* CmO2 [Fm-3m], (111) surface, 9.3 Å film: r2SCAN meta-GGA (remark: doubtful) density of states within about 0.2 eV of the Fermi energy 0.523 states/eV per atom, degree of spin polarisation around E$_{F}$ 100 %
* Hf$_{2}$VN$_{3}$ [P$\bar{3}$m1], (10$\bar{1}$0) slab, 10.8 Å thick: optB88-vdW (remark: doubtful) WF 4.1 eV
* Y$_{8}$Pt$_{3}$PSe$_{4}$ [R$\bar{3}$m]: r2SCAN+SOC density of states within about 0.4 eV of the Fermi energy 0.573 states/eV per atom
* Zn8STe7 [R3m], neutral Te vacancy (site 5 of 7), 48-atom cell, from the pure elements: r2SCAN meta-GGA (remark: doubtful: the cells may differ in a second way, such as a distortion that only some of them made, so their differences needn't come from the stated change) defect formation enthalpy ΔH$_{f}$ 3.5 eV
* YInI$_{6}$, two-dimensional structure: WC VBM depth below vacuum 6.3 eV
* TaRuRhNi [Pmmm], Pt substituting for Ru, 1 in 8: GGA-PBEsol density of states within about 0.4 eV of the Fermi energy 0.793 states/eV per atom
* Ni3N [P6322]: r2SCAN meta-GGA density of states within about 0.2 eV of the Fermi energy 0.569 states/eV per atom
* LiRuPb$_{2}$O$_{6}$ [P2$_{1}$/c], N$_\text{O}$ defect (site 3 of 3), 1 in every 24 substituted: r2SCAN meta-GGA substitution energy 3.4 eV
* Mg$_{2}$PtAg$_{3}$O$_{6}$, thin (010)-oriented layer, t$_{film}$ ≈ 14 Å, surface ∥ parent {11-20}_hex: HSE06 hybrid DFT WF 5.4 eV
* Ba$_{2}$AuCu [Fm$\bar{3}$m]: GGA-PBEsol density of states within about 0.2 eV of the Fermi energy 0.902 states/eV per atom, average electron speed at the Fermi level 4.981 10⁵ m/s, Hill shear modulus 15.36 GPa, E$_{Hill}$ 40.14 GPa, elastic modulus C$_{11}$ 55.17 GPa, elastic modulus C$_{12}$ 24.35 GPa
* NbVMo$_{3}$ [Cmcm], (110) slab, 8.5 Å thick: SG4 WF 4.2 eV
* TiPdAl [P6$_{3}$/mmc], (10$\bar{1}$0) slab, 7.7 Å thick: GGA-PBEsol surface energy per unit area 2.1 J/m2
* ZrTaC [C2/m], (110) surface, 6.1 Å film: HSE06 hybrid DFT (remark: doubtful: it includes the strain energy of another functional's geometry) surface energy per unit area 3.0 J/m2
* orthorhombic beryllium silicon nitride, Ag$_\text{Si}$ defect, 1 in every 8 substituted: TASK net spin magnetic moment per cell 3 μB, maximum spin magnetic moment on a single atom 0.647 μB
* PtNi$_{2}$, thin (001)-oriented layer, ~11 Å thick, outermost Ni replaced by Co: HSE06 hybrid DFT (remark: doubtful: the cells may be in different spin or electronic states, so their differences needn't come from the stated change) density of states within about 0.2 eV of the Fermi energy 0.387 states/eV per atom, degree of spin polarisation around E$_{F}$ -43.90 %, maximum spin magnetic moment on a single atom 2.170 μB
* CdAt$_{2}$ [P$\bar{3}$m1], two-dimensional structure, 1L: rev-vdW-DF2 electron affinity 4.1 eV